First-principles data

crystal, system, theory, remark, Fermi level below the valence band edge (undoped host with as many holes in rigid bands) [eV], density of states at the Fermi level (undoped host with as many holes in rigid bands) [per eV per cm³]
4H-SiC (P63mc) with B on 0.781% of the Si sites (3.8×10²⁰ cm⁻³), "periodic array of neutral dopants, site beside 4 C (hexagonal), at the undoped r2SCAN lattice, site symmetry 3m, no spin-orbit coupling", LAK on r²SCAN geometries, "not checked against measurements; another form is close in energy, and other methods may prefer it", 0.087, 6.7e+21
"Al-substituted Si3Ge (P-4m2, 12.5% of the Ge sublattice, dopant concentration 1.5×10²¹ cm⁻³)", "ordered alloy, periodic dopants in charge state q = 0, undoped lattice parameters from r2SCAN, w/o SOC", r²SCAN, not checked against measurements, 0.430, 5.9e+21
Si (Fd-3m) doped with 1.85 at.% substitutional Ga (9.2×10²⁰ cm⁻³), "periodically repeated neutral dopants, lattice constants fixed at the undoped r2SCAN values, no SOC", TASK on r²SCAN geometries, not checked against measurements, 0.323, 4.5e+21
3C-SiC crystal (F-43m) with 1.8×10²¹ gallium atoms per cubic centimeter incorporated on 3.7% of its silicon sites, "periodically repeated neutral dopants, lattice constants fixed at the undoped r2SCAN values, no SOC", r²SCAN, not checked against measurements, 0.180, 1.4e+22